According to transition-state theory on HSE06-D3(BJ)//r2SCAN+rVV10, the reaction Ru(cymene)(chd) → C16H21Ru* + H* (by C-H scission, and then H2O leaves to the gas, taking the surface's OH with it; Ru(cymene)(chd) = (1,3-cyclohexadiene)(p-cymene)ruthenium) on Cu$_2$O(100) with 5.6 bridging OH/nm² (model of native copper oxide) (A = 1.43 nm², P = 10 Pa) (remark: r2SCAN+rVV10 missed its lab check on sticking probabilities; a lower path may exist) has a common logarithm of the rate coefficient for the reverse process (per second) at 250 °C of 12.3 and a log10 of the reactive uptake coefficient at 250 °C of -8.1.
At the r2SCAN+rVV10 level, the reaction [C2H2N3]* + HfCp(NMe2)3 → NMe2* + [C2H2N3]Hf(C5H5)(NMe2)2* (HfCp(NMe2)3 = (cyclopentadienyl)tris(dimethylamido)hafnium) at a full inhibitor layer of 1,2,4-triazole (bound by triazole + OH* → C2H2N3* + H2O; 4.2 per nm²), less one molecule per cell, on amorphous HfO2 with 6.7 OH per nm² (1.19 nm² cell) (remark: an unconfirmed saddle; one patch of a glass that a learned potential made) shows a reacting Hf-N distance at the transition state, shortest of 4 of 2.26 Å and a reacting Hf-N distance at the transition state, longest of 4 of 3.84 Å.